Simulation summary

formula	space group	system	functional	remark	hole capture cross-section σ_p at 300 K via direct multiphonon emission, defect charge q = +1 before capture [cm²]	hole capture cross-section σ_p at 150 K via direct multiphonon emission, defect charge q = +1 before capture [cm²]	hole capture cross-section σ_p at 450 K via direct multiphonon emission, defect charge q = +1 before capture [cm²]	hole capture coefficient C_p at 300 K by direct multiphonon capture, initial charge state +1 [cm³/s]	E_a(σ_p) near 300 K, q = +1 before capture [eV]
wurtzite ZnO	P6₃mc	Pb(Zn), net spin 0 μB at charge +2 and 1 μB at charge +1	HSE06 + one-dimensional multiphonon theory	other routes probably dominate; such values missed their lab check badly, and real capture can be far faster	1.9e-20	2.6e-21	4.4e-20	1.7e-13	0.06